First-principles data

Calculations on Ga on Si's site near the interface of Si3N4 on the polar faces of GaN (0.8 Å into the amorphous Si3N4 from interface 2, the N face, (000-1), of GaN against Si3N4, at a site bonded to 4 N) with HISS (remark: one site in one model; shallow levels aren't counted) yield an energetically favoured charge state with EF at the top of the GaN valence band of 0.00 e and a q (EF at GaN CBM) of -1 e.
With DFT-HSE06, we obtain for an O vacancy near the interface of SiO2 on GaN(1-100) (2.3 Å into the amorphous SiO2 from interface 1, at a site bonded to 2 Si) (remark: one site in one model; shallow levels aren't counted) an energetically favoured charge state with EF at the top of the GaN valence band of 2 e and a q (EF at GaN CBM) of 0.00 e.
Calculations on C on Ga's site with added H near the interface of Al2O3 on GaN(0001) (1.3 Å into the GaN from interface 1, the Ga face, (0001), of GaN against Al2O3) with DFT-r2SCAN (remark: one site in one model; shallow levels aren't counted; the passivant doesn't stay bonded at the defect; its depth differs with its charge) yield an energetically favoured charge state with EF at the top of the GaN valence band of 2 e and a q (EF at GaN CBM) of 0.00 e.